At the sX-LDA level, Na₂CN₂(100) surface (C2/m, #12) (7.1 Å thick film) shows a computed band gap of 2.67 eV.